Within rev-vdW-DF2, Mo(110) with adsorbed SiH(CH3)3 (remark: some starts fell apart, so it may be short-lived) is found to have a max. C-Si bond length (adsorbate) of 1.89 Å and a r(Si–H) within the adsorbate of 1.50 Å.
B diffusion away from the bulk at the Al-terminated Al3Ta(110) surface (B coverage 1.4 nm⁻², lowest-energy subsurface site (depth ≤ 2.15 Å) → lowest-energy adsorption site) was studied in RPBE + harmonic transition-state theory on rescaled rev-vdW-DF2 geometries and vibrations (remark: not checked against measurements; a lower route may have been missed; the saddle leads to a state with a displaced host atom), where its log₁₀[k(200 °C)/s⁻¹] equals -0.6, its log₁₀[k(300 °C)/s⁻¹] equals 1.8 and its log₁₀[k(400 °C)/s⁻¹] equals 3.6.
a Pca2_1 HfO2 (011) slab in vacuum (8 cation layers) (polar c axis, -1.5% in-plane biaxial strain, unpassivated, face labels refer to the polarization before relaxation) was studied in one-shot HSE06 on r2SCAN+rVV10 orbitals and geometries (remark: not checked against measurements), where its energy of the bulk counterpart under the same strain above the strain-free bulk P21/c phase equals 93.2 meV per cation.
Within ωB97X-D3(BJ), gaseous Cu(acac)(CO)⁺ (doublet, cation of: (acetylacetonato)(carbonyl)copper) is found to have a zero-point vibrational energy (ZPVE) of 3.233 eV.